First-principles data

When hexagonal Au1 La2 Si2 Zn1 (P-6m2, #187) is calculated with SOGGA, the density of states within about 0.4 eV of the Fermi level is 0.695 states/eV per atom. When LaScAg2Cd2P4 (P3m1) (1 + 1 superlattice) is calculated with DFT-HSE06, the volume is 20.9 Å³ per atom.